According to OFR2, the Pb_Mo defect in D019 MoIr3 (1 out of 6) (remark: doubtful: it includes the strain energy of another functional's geometry) has a substitution energy E_sub of 2.89 eV. According to DFT-r2SCAN, In substituting for Si in Ag2FeSiS4 [Pc] (1 in 4) has a substitution energy E_sub of 0.60 eV. According to DFT-HSE06, the As_Se defect in ordered GeS0.5Se0.5 [P3m1] (1 out of 9) (remark: doubtful: it includes the strain energy of another functional's geometry) has a substitution energy E_sub of 0.67 eV. At the DFT-r2SCAN level, P substituting for O (next to 2 Ti) in Ruddlesden-Popper Sr2TiO4 [I4/mmm] (1 in 20) shows a substitution energy E_sub of 8.58 eV. At the DFT-r2SCAN level, vanadium replacing hafnium in a sheet of Hf3S4Se2 (1 out of 12) shows a substitution energy E_sub of 2.84 eV. According to DFT-PBEsol, the Sn_Al defect in La3TiAlS7 [P63] (1 out of 4) has a substitution energy E_sub of 2.80 eV. According to DFT-HSE06, the Se_P defect in InGa2AlP4 [I-4] (1 out of 16) has a substitution energy E_sub of 0.91 eV. At the DFT-HSE06 level, the S_O defect (site 1 of 2) in CaZn2TeO6 [R3] (1 out of 24) shows a substitution energy E_sub of 2.73 eV. At the DFT-r2SCAN level, the Fe_Ni defect (next to 4 Co, 4 Ir and 4 Ni) in MoIrCo3Ni3 [P-4m2] (1 out of 12) (remark: doubtful: it includes the strain energy of another functional's geometry) shows a substitution energy E_sub of -0.30 eV. According to DFT-PBEsol, the Mn_Ti defect in TiRhAs [Pnma] (1 out of 8) has a substitution energy E_sub of 2.26 eV. At the AM05 level, the Pb_In defect in Y6PtIn2 [P-62m] (1 out of 6) (remark: doubtful: it includes the strain energy of another functional's geometry) shows a substitution energy E_sub of -0.31 eV. At the PET-OMAD-S (machine-learned potential) level, the Li_Cu defect (site 3 of 3) in Y2Cu4SnGe3 [C222] (1 out of 12) shows a substitution energy E_sub of -0.03 eV. According to DFT-r2SCAN, the Ga_In defect in InSeS [P21/c] (1 out of 8) has a substitution energy E_sub of 0.19 eV. According to optB88-vdW, the Sn_As defect (5-fold site) in LaIrPdAs2 [P4/nmm] (1 out of 16) (remark: doubtful: it includes the strain energy of another functional's geometry) has a substitution energy E_sub of 0.63 eV. According to DFT-HSE06, In substituting for Mo in Mo3S4 [R-3] (1 in 12) (remark: doubtful: it includes the strain energy of another functional's geometry) has a substitution energy E_sub of 2.35 eV. According to DFT-r2SCAN, the Cu_Ga defect in Ba3Ga2Al3 [P63/mmc] (1 out of 8) has a substitution energy E_sub of 1.04 eV.